Computed values

Ir1 Sc1 Y1 (space group P-62m), (10-10) face, slab thickness = 18.3 Å
functional: vdW-DF-C09
electron work function: 2.3 eV

Bi1 Ga1 Sn1 Te1 (space group R3m), sheet, layer number N = 1
functional: HSE06+D3(BJ)
remark: doubtful: it includes the strain energy of another functional's geometry
ΔEf: 0.0 eV per atom

S4 Se4 Ta1 W3 (space group Cm), Sb_Se center (site 4 of 4), 1 out of 8
functional: rVV10
energy of substitution: 1.9 eV

Cd1 O7 Zn6 (space group Imm2), neutral V_O center (site 3 of 4), 28-atom supercell, referenced to the pure elements
functional: LDA
remark: doubtful: it includes the strain energy of another functional's geometry
ΔEf: 4.0 eV